Simulation summary

crystal	symmetry	method	atomic volume [Å³ per atom]
ordered Sn1.5Ge1.5N4	R3	revPBE+D3(BJ)	13.1